Simulation summary

Formula & Symmetry & Functional & Net moment [μB per atom] \\
\hline
Ba4 Ge3 O10 & C2/c, monoclinic & DFT-PBEsol & 0.00 \\
Y2GaSn & P21/m & DFT-PBEsol & 0.00 \\